Calculated properties

PBEsol on HSE06 geometries gives Ti on Hf's site next to a vacancy of O in monoclinic HfO2 (space group P21/c) (charge -1, spin 1/2, on the O site with 3 Hf at a mean 2.08 Å, about C1 symmetry, nucleus: Hf with 7 O at 2.05 to 2.24 Å, 3.55 Å from the atom with the most spin) (remark: hardly checked against measurements for such a metal; the isotropic part lacks core polarization) an isotropic ¹⁷⁷Hf hyperfine coupling a of 7.93 MHz and an axial ¹⁷⁷Hf hyperfine coupling b (A∥ = a + 2b) of -0.22 MHz.